Calculated properties

Compound & Symmetry & Theory & Remark & Result \\
\hline
HfNb$_{11}$ & Cmmm & PET-MAD-S 1.6 (machine-learned potential) & without LO-TO splitting & highest zone-center phonon frequency 194 cm⁻¹ \\
Mn2As2O7 & C2/m & r²SCAN & not the ground state & net magnetic moment 0.91 μB per atom \\